HgPbS₂ [#156] | HSE06 hybrid DFT | calculated band gap: 1.44 eV
C40 tungsten disilicide, (112̄0) biaxial strain, ε = +2% | r²SCAN+rVV10 | calculated band gap: 0.19 eV; vs measured: WSi2 (hexagonal, P6222): band gap = 0.4 eV (film, resistivity vs temperature)
chalcopyrite ZnSnP2 [I-42d] | HSEsol | calculated band gap: 1.63 eV; vs measured: band gap = 1.45 eV (298 K)
GaInN₄Sc₂ [#25], (001) biaxial strain, ε = +1% | DFT (PBE) | calculated band gap: 1.56 eV
BiLa₂O₆Ti [#225] | RPBE | calculated band gap: 0.00 eV
SnZnO2 [P4mm] | PBE+D3+U | calculated band gap: 1.41 eV
Ge₃N₈Si₃ [#44] | HSE06@PBE | calculated band gap: 3.26 eV
HfSSe [#10] | GW (G0W0 from LDA) | calculated band gap: 0.94 eV
Cd₂SSe [#187] | HSE06 hybrid DFT | calculated band gap: 1.18 eV
Ge₂MoSi₂Ti [#5] | r²SCAN+rVV10 | calculated band gap: 0.00 eV
CaO₆SrTi₂ [#65], (001) biaxial strain, ε = +1% | r2SCAN meta-GGA | calculated band gap: 2.26 eV
hcp titanium | vdW-DF2 | calculated band gap: 0.00 eV; vs measured: band gap = 0 eV (a metal, no gap)
FeI2, sheet, -2.4% biaxial strain in its plane | DFT (PBE) | calculated band gap: 0.00 eV
In₂SeTe [#8], ε_[100] = -0.8%, uniaxial | HSE06@PBE | calculated band gap: 0.76 eV
GeSiO4 [R-3m] | DFT (PBEsol) | calculated band gap: 3.96 eV
CdHgSSe [#156] | optB88-vdW | calculated band gap: 0.00 eV
Na₃S₃SbSe [#160], (0001) biaxial strain, ε = -0.75% | HSE06@PBE | calculated band gap: 2.81 eV
MoN₅Ti₄ [#12], (001) biaxial strain, ε = -3% | DFT (PBE) | calculated band gap: 0.00 eV
Hf₄Si₈Ta₃V [#25] | r²SCAN+D3(BJ) | calculated band gap: 0.00 eV
Si₄TiZr [#12], +1% (010) biaxial strain, out-of-plane dimension fixed | TPSS | calculated band gap: 0.00 eV
Li6O2ClBr [P4/mmm] | r2SCAN meta-GGA | calculated band gap: 5.37 eV
Fe₂GeO₆Sr [#123], pressure: 2 GPa | HSEsol | calculated band gap: 0.00 eV
O₈VZr₃ [#221], pressure: 8 GPa | DFT-LDA | calculated band gap: 0.00 eV
Si2CGe [I-42d], +1.5% biaxial strain in the (100) plane, other dimensions held | PBE0@PBE | calculated band gap: 1.71 eV